{"formula": "CdHgTeSe", "sg": "I2_12_12_1", "xc": "r2SCAN+rVV10", "cell volume per atom [Å³ per atom]": 31.6}